- LaRhP in I4<sub>1</sub>md, (001) surface, outermost layer a half-occupied layer of La, subsurface P: DFT-r2SCAN work function 2.22 eV
- ullmannite nickel antimony sulfide, interchange of one Ni atom and one Sb atom, charge: 0: DFT-r2SCAN energy to exchange two nearby atoms 3.66 eV
- SnO in Pmn21, O vacancy, in the growth that favours it most: r2SCAN+rVV10 with HSE06 band edges (remark: further charges may be stable) formation energy with Fermi level at valence band top (charge +2) -0.11 eV, formation energy with Fermi level at valence band top (charge +1) 0.44 eV, formation energy with Fermi level at valence band top (charge 0) 1.17 eV
- Mg(Ta<sub>0.643</sub>Bi<sub>0.357</sub>)<sub>2</sub>O<sub>6</sub> in P4<sub>2</sub>/mnm, random solid solution: DFT-r2SCAN mean nearest neighbour distances (Ta–O) 1.99 Å, mean nearest neighbour distances (Bi–O) 2.09 Å
- CoBO3 in R-3c, O vacancy: DFT-HSE06 transition level above valence band (+1/0) 2.12 eV, transition level below conduction band (+1/0) 1.15 eV, transition level above valence band (0/-1) 2.32 eV, transition level below conduction band (0/-1) 0.94 eV
- ThPSe in P4/nmm, (102) surface, outermost layer ThP, subsurface 2 Se: DFT-r2SCAN surface energy 0.85 J/m²
- β-gallium oxide in C2/m, nearest-neighbor N<sub>O</sub>–Zr<sub>Ga</sub> pair: DFT-HSE06 (remark: N_O–Zr_Ga(+5) may not be converged; the host may rearrange around N_O–Zr_Ga(+5)) transition level above valence band (+5/+2) 0.47 eV, transition level below conduction band (+5/+2) 3.72 eV
- ZnBeS<sub>2</sub> in Pna2<sub>1</sub>, (100) surface, outermost layer ZnBeS<sub>2</sub>, subsurface ZnBeS<sub>2</sub>, from the bulk band edges: DFT-HSE06 ionization potential 6.88 eV
- Ni<sub>3</sub>InAl<sub>2</sub> in P4/mmm, Ni<sub>i</sub> diffusion, path: the easiest that leads in all three directions: r2SCAN on a learned potential's paths migration barrier in all three directions 0.98 eV
- GeIBr in P3m1: DFT-HSE06 theoretical layer band gap 3.05 eV
- marcasite-type ruthenium ditelluride in Pnnm, neutral Vac<sub>Te</sub> center, Te-rich regime: DFT-r2SCAN formation energy 3.57 eV
- CaGa2O4 in Pna21, neutral Ca vacancy, site 4a at 0.18 0.49 0.05, Ca-rich: DFT-r2SCAN formation energy 10.11 eV